formula, system, method, remark, "ΔG(TS6, Si–N cleavage) vs. separated reactants at 25 °C [kJ mol⁻¹]"
"H3PO4-assisted hydrolysis of the Si–N bond of Si(OH)-NH at a corner of the Si4(NH)6 cage (silicon nitride cluster model, other corners H-terminated) in aqueous solution", "3 added explicit waters, c(etchant) = 1 mol/L, along the associative path", ωB97M-V/SMD//B3LYP-D4, "this method missed its lab check; in ωB97M-V/SMD it lies below a neighboring minimum, so is no barrier from that side", -15.9